trigonal AlBN₂ (P3m1), (0001) biaxial strain ε∥ = -2%, ordered-cell indexing
functional: DFT-PBEsol
length of lattice vector a: 2.785 angstrom
length of lattice vector c: 9.420 angstrom

MoVS3Se (P3m1)
functional: PBE+D3(BJ)
length of lattice vector a: 3.180 angstrom
length of lattice vector c: 11.92 angstrom

A15 niobium-germanium, substitutional Bi impurity at the Ge site, 1-in-8 replacement
functional: DFT-PBE
length of lattice vector a: 5.187 angstrom
doped-site bond distance d_avg, averaged over the 12 nearest neighbours: 2.989 angstrom
volumetric strain based on volume per atom: 1.702 %

trigonal Mg₃S₂Se (P3m1)
functional: DFT (r2SCAN)
length of lattice vector a: 4.062 angstrom
length of lattice vector c: 9.963 angstrom

monoclinic Cd₅S₂SeTe₂ (Cm), substitutional P impurity at the S site (site 2 of 2), 1-in-6 replacement
functional: DFT (r2SCAN)
length of lattice vector a: 7.528 angstrom
b lattice parameter: 4.349 angstrom
length of lattice vector c: 18.34 angstrom
doped-site bond distance d_avg, averaged over the 4 nearest neighbours: 2.505 angstrom
volumetric strain based on volume per atom: -0.335 %

3R-MoSSe (R3m)
functional: PBE+D3(BJ)
length of lattice vector a: 3.216 angstrom
length of lattice vector c: 18.43 angstrom
crystal density: 6.246 g/cc
mean NN distance: 2.444 angstrom
avg. interlayer spacing: 6.145 angstrom

hexagonal HCdOCl (P6₃mc), substitutional S impurity at the Cl site, 1-in-8 replacement
functional: DFT (r2SCAN)
length of lattice vector a: 3.679 angstrom
length of lattice vector c: 10.38 angstrom
doped-site bond distance d_avg, averaged over the 6 nearest neighbours: 2.716 angstrom
volumetric strain based on volume per atom: 0.289 %

rhombohedral copper gallium telluride (R3m), substitutional Pd impurity at the Cu site, 1-in-7 replacement
functional: DFT-PBEsol
length of lattice vector a: 4.248 angstrom
length of lattice vector c: 20.78 angstrom
doped-site bond distance d_avg, averaged over the 4 nearest neighbours: 2.582 angstrom
volumetric strain based on volume per atom: 0.563 %

tetragonal copper(II) oxide (P4₂/mmc)
functional: DFT-PBE
length of lattice vector a: 2.949 angstrom
length of lattice vector c: 5.151 angstrom

niggliite (PtSn), substitutional Ga impurity at the Pt site, 1-in-16 replacement
functional: DFT-PBEsol
length of lattice vector a: 4.158 angstrom
length of lattice vector c: 5.395 angstrom
doped-site bond distance d_avg, averaged over the 8 nearest neighbours: 2.779 angstrom
volumetric strain based on volume per atom: 0.799 %

trigonal In₂GaAlP₄ (P3m1)
functional: DFT-PBE
length of lattice vector a: 4.042 angstrom
length of lattice vector c: 13.34 angstrom

Ta3S2 (Aem2), W substituting for Ta (site 4 of 4), 1 in 24
functional: DFT-PBE
length of lattice vector a: 7.521 angstrom
b lattice parameter: 17.35 angstrom
length of lattice vector c: 5.632 angstrom
doped-site bond distance d_avg, averaged over the 3 nearest neighbours: 2.433 angstrom
volumetric strain based on volume per atom: -0.570 %

cubic BeCo (Pm3̄m), substitutional Cu impurity at the Be site, 1-in-16 replacement
functional: DFT (r2SCAN)
length of lattice vector a: 2.598 angstrom
doped-site bond distance d_avg, averaged over the 8 nearest neighbours: 2.311 angstrom
volumetric strain based on volume per atom: 2.781 %

tetragonal MgCdGe₂As₄ (I4̄)
functional: DFT-PBE
length of lattice vector a: 6.027 angstrom
length of lattice vector c: 11.38 angstrom

YScO3 (R3c)
functional: DFT-PBEsol
length of lattice vector a: 5.541 angstrom
length of lattice vector c: 14.29 angstrom
crystal density: 4.768 g/cc
mean NN distance: 2.092 angstrom
minimum interatomic distance: 2.059 angstrom
expt.: YScO3 (perovskite, Pnma): density = 4.931 g/cm³ (from unit-cell volume)

rock-salt hafnium monocarbide (Fm3̄m)
functional: DFT (LDA)
length of lattice vector a: 4.578 angstrom
crystal density: 13.19 g/cc
mean NN distance: 2.289 angstrom
minimum interatomic distance: 2.289 angstrom
expt.: a = 4.641 Å, density = 12.7 g/cm³ (face-centred cubic, theoretical density)

orthorhombic ordered WGe₀.₅Si₁.₅ (Cmmm)
functional: DFT-PBEsol
length of lattice vector a: 6.458 angstrom
b lattice parameter: 15.81 angstrom
length of lattice vector c: 3.229 angstrom

W2S3Se (P3m1)
functional: PBE+D3(BJ)
length of lattice vector a: 3.184 angstrom
length of lattice vector c: 24.59 angstrom

monoclinic ordered Si₀.₅Sn₀.₅ (C2/m)
functional: DFT-PBEsol
length of lattice vector a: 7.336 angstrom
b lattice parameter: 4.244 angstrom
length of lattice vector c: 14.04 angstrom
crystal density: 4.531 g/cc
mean NN distance: 2.532 angstrom
mean Sn–neighbor distance (4 nearest neighbors): 2.625 angstrom

monoclinic HfZrGe₂O₈ (C2), substitutional In impurity at the Ge site (site 2 of 2), 1-in-4 replacement
functional: DFT (r2SCAN)
length of lattice vector a: 7.013 angstrom
b lattice parameter: 10.54 angstrom
length of lattice vector c: 4.963 angstrom
doped-site bond distance d_avg, averaged over the 4 nearest neighbours: 2.034 angstrom
volumetric strain based on volume per atom: 3.954 %

orthorhombic CrZrO₃ (Pnma), substitutional N impurity at the O site (2-fold site), dopant: N, 4.17%
functional: DFT (r2SCAN)
remark: not the ground state
length of lattice vector a: 5.335 angstrom
b lattice parameter: 8.974 angstrom
length of lattice vector c: 4.878 angstrom
doped-site bond distance d_avg, averaged over the 2 nearest neighbours: 2.082 angstrom
volumetric strain based on volume per atom: -2.177 %

Rh3Si2 (P-3m1)
functional: DFT-PBEsol
length of lattice vector a: 3.968 angstrom
length of lattice vector c: 5.072 angstrom

tetragonal Fe₄Pt₅Ni₇ (P4̄m2), substitutional Ag impurity at the Pt site (next to 4 Fe and 8 Ni), dopant: Ag, 10%
functional: DFT-PBEsol
length of lattice vector a: 3.661 angstrom
length of lattice vector c: 14.71 angstrom
doped-site bond distance d_avg, averaged over the 12 nearest neighbours: 2.596 angstrom
volumetric strain based on volume per atom: 0.402 %

Ta4NbN5 (P-6m2), C substituting for N (site 2 of 3), 20% C
functional: DFT (r2SCAN)
length of lattice vector a: 2.960 angstrom
length of lattice vector c: 14.39 angstrom
doped-site bond distance d_avg, averaged over the 6 nearest neighbours: 2.222 angstrom
volumetric strain based on volume per atom: 1.174 %